When LuCrO$_{4}$Cl in No. 12 is calculated with r²SCAN + SOC, the valence spin splitting is 0.00 meV, the valence spin splitting coefficient α is 0.00 eV Å, the conduction spin splitting is 0.00 meV and the conduction spin splitting coefficient α is 0.00 eV Å.